First-principles data

compound  space group  method  energy relative to the P-3m1 ordering with 25% unlike pairs [meV per atom]
RbAg2TlSe2  C2/m  HSE06  6.667